Calculations on Sn₂(PO₄)₂(SO₄) [Cc] with r²SCAN yield a distance to the next valence band of 0.00 eV.
With r²SCAN, we obtain for RaGa(BO3)F2 [P63/m] a distance to the next valence band of 0.00 eV.